First-principles data

1. PtZnCl$_6$ (C2, #5): r2SCAN+rVV10 energy per unit area required to peel a layer from the bulk 13.1 meV Å⁻², exfoliation energy 52 meV per atom, monolayer IP 7.88 eV
2. PdS$_2$ (C2/m, #12): r2SCAN+rVV10 energy per unit area required to peel a layer from the bulk 28.1 meV Å⁻², exfoliation energy 142 meV per atom, monolayer IP 5.72 eV, monolayer electron affinity 4.50 eV
3. NbS$_2$ (P-6m2, #187): r2SCAN+rVV10 energy per unit area required to peel a layer from the bulk 22.9 meV Å⁻², exfoliation energy 74 meV per atom, monolayer DOS at E$_F$ 0.51 per eV per atom, monolayer work function 6.02 eV, net magnetisation M of the isolated layer 0.87 μB per formula unit
4. MoTa$_4$Se$_{10}$ (Cm, #8): r2SCAN+rVV10 energy per unit area required to peel a layer from the bulk 23.3 meV Å⁻², exfoliation energy 79 meV per atom, monolayer DOS at E$_F$ 0.21 per eV per atom, energy overlap between the valence and conduction bands of a single layer 0.25 eV, monolayer work function 5.50 eV
5. Zr$_2$SbSe$_2$ (R-3m, #166): r2SCAN+rVV10 energy per unit area required to peel a layer from the bulk 20.9 meV Å⁻², exfoliation energy 55 meV per atom, monolayer DOS at E$_F$ 0.53 per eV per atom, monolayer work function 4.87 eV, vertical distance between the top and bottom atoms of a layer 6.63 Å
6. C$_4$H$_3$N$_3$O$_4$Zn (Pca2$_1$, #29): r2SCAN+rVV10 energy per unit area required to peel a layer from the bulk 14.2 meV Å⁻², exfoliation energy 23 meV per atom, monolayer IP 6.72 eV, monolayer electron affinity 3.97 eV
7. Tl$_6$TeS$_2$ (P31m, #157): r2SCAN+rVV10 energy per unit area required to peel a layer from the bulk 23.5 meV Å⁻², exfoliation energy 117 meV per atom, electrostatic potential step across the monolayer 0.11 eV
8. PtS$_2$ (P2$_1$/c, #14): r2SCAN+rVV10 energy per unit area required to peel a layer from the bulk 25.7 meV Å⁻², exfoliation energy 128 meV per atom, monolayer IP 5.89 eV
9. HfCrTe$_4$ (P2/m, #10): r2SCAN+rVV10 energy per unit area required to peel a layer from the bulk 20.6 meV Å⁻², exfoliation energy 90 meV per atom, monolayer DOS at E$_F$ 0.28 per eV per atom, monolayer work function 5.42 eV, net magnetisation M of the isolated layer 2.68 μB per formula unit
10. Ti2IBrCl2 (Pmn21): r2SCAN+U+rVV10 energy per unit area required to peel a layer from the bulk 10.5 meV Å⁻², exfoliation energy 45 meV per atom, exfoliation energy relative to a lower-energy bulk stacking 11.7 meV Å⁻²
11. GaSnTe (R-3m): r2SCAN+rVV10 energy per unit area required to peel a layer from the bulk 15.1 meV Å⁻², exfoliation energy 40 meV per atom, exfoliation energy relative to a lower-energy bulk stacking 15.8 meV Å⁻², monolayer work function 4.40 eV, vertical distance between the top and bottom atoms of a layer 8.65 Å
12. Sn$_2$TeI$_2$ (R-3m, #166): r2SCAN+rVV10 energy per unit area required to peel a layer from the bulk 13.2 meV Å⁻², exfoliation energy 46 meV per atom, monolayer IP 5.42 eV, monolayer electron affinity 4.12 eV